compound & symmetry & system & theory & remark & result \\
\hline
Pb2 S5 Se2 Zn5 & R3m & - & DFT-PBEsol & - & directionally averaged hole effective mass (harmonic mean) 0.401 m_e \\
C6H4BCl3N2Se & C2/m & at 4.5 GPa & HISS & doubtful & directionally averaged hole effective mass (harmonic mean) 1.536 m_e \\
AlGaO$_3$ (aluminum gallium oxide) & C2/c & - & DFT-PBEsol & - & directionally averaged hole effective mass (harmonic mean) 1.997 m_e \\
CoCr$_2$SnO$_6$ (cobalt chromium tin oxide) & R3 & - & BEEF-vdW & doubtful & directionally averaged hole effective mass (harmonic mean) 8.687 m_e \\
ScMnCl$_5$ (scandium manganese chloride) & C2/c & - & DFT-HSE06 & - & directionally averaged hole effective mass (harmonic mean) 2.113 m_e; largest local spin magnetic moment μ$_{spin}$ 4.511 Bohr magnetons \\
Ca$_2$SnI$_6$ (calcium tin iodide) & R$\bar{3}$m & - & rev-vdW-DF2 & doubtful & directionally averaged hole effective mass (harmonic mean) 1.970 m_e \\
K$_2$Li$_2$HfS$_4$ (potassium lithium hafnium sulfide) & C2/m & +3.38% shear strain between [010] and [001] & DFT-PBEsol & doubtful & directionally averaged hole effective mass (harmonic mean) 0.680 m_e \\
C$_3$H$_{20}$N$_4$O$_{10}$ & Fmm2 & at 1 GPa & HSE06+D3(BJ) & doubtful & directionally averaged hole effective mass (harmonic mean) 5.843 m_e \\
MgMn5Te6 & P3m1 & - & DFT-HSE06 & - & directionally averaged hole effective mass (harmonic mean) 0.356 m_e; largest local spin magnetic moment μ$_{spin}$ 4.554 Bohr magnetons \\
C$_6$H$_5$BrN$_2$ & P$\bar{1}$ & at 2 GPa & r2SCAN+D4 & doubtful & directionally averaged hole effective mass (harmonic mean) 6.684 m_e \\
RbPbRhF$_6$ (rubidium lead rhodium fluoride) & F$\bar{4}$3m & - & DFT-r2SCAN & doubtful & directionally averaged hole effective mass (harmonic mean) 5.571 m_e \\
zirconium(IV) sulfide & P6$_3$mc & - & rev-vdW-DF2 & - & directionally averaged hole effective mass (harmonic mean) 0.766 m_e \\